{"formula": "Ca3AtO6", "sg": "R-3", "xc": "r2SCAN meta-GGA", "formation energy [eV/atom]": -2.19}